Crystal	Space group	Method	Result
triclinic Li4H16Sb3PC4O12	P1	PBEsol+D3(BJ)	calculated Eg (direct) 3.378 eV
monoclinic ZnCd2PbSe4	Pm	optB88-vdW	CBM effective mass 0.16 m_e
trigonal Sc2H2FBr3	P3m1	r2SCAN+D3(BJ)	formation enthalpy -1.93 eV atom⁻¹
BaNiO3	P63mc	DFT (PBEsol)	calculated bandgap 1.06 eV